Calculated properties

Sr2MgCu4Si3 in P-4m2 / DFT (r2SCAN) / ε$_2$ at 3 eV excluding the intraband (Drude) term 9.6 / ε$_2$ at 5 eV excluding the intraband (Drude) term 6.4
Zn$_4$CeSr in No. 44 / DFT (r2SCAN) / total magnetic moment per atom 0.2 μB/atom
Sn$_4$In$_3$AuBa$_2$ in No. 115 / DFT (r2SCAN) / ε$_2$ at 3 eV excluding the intraband (Drude) term 16 / ε$_2$ at 5 eV excluding the intraband (Drude) term 4.9
3R-CaGe$_2$ in No. 166 / DFT (r2SCAN) / heat of formation -0.6 eV/atom